Computed values

According to transition-state theory on ωB97M-V//r2SCAN+rVV10, SiCl4 adsorbed on NH2/NH-terminated amorphous Si3N4 (4.3 NH2/nm², 4.3 NH/nm²) (1.16 nm² cell, gas at 10 Pa) (remark: not checked against measurements; includes a surface proton's move; one patch of a glass that a learned potential made; the slab has a lower form) has a log10 of the equilibrium fractional coverage by the intact molecule, ignoring reactions (250 °C) of -3.1.

According to transition-state theory on r2SCAN+rVV10, tetrakis(dimethylamido)hafnium adsorbed on a full inhibitor layer of pivalic acid (bound by tBuCOOH + OH* → C5H9O2* + H2O; 2.8 per nm²), less one molecule per cell, on a-SiO2 slab with 4.1 surface OH per nm² (1.45 nm² cell, gas at 10 Pa) (remark: not checked against measurements; one patch of a glass that a learned potential made; the slab has a lower form; with estimated vibrations) has a log10 of the equilibrium fractional coverage by the intact molecule, ignoring reactions (250 °C) of -7.0.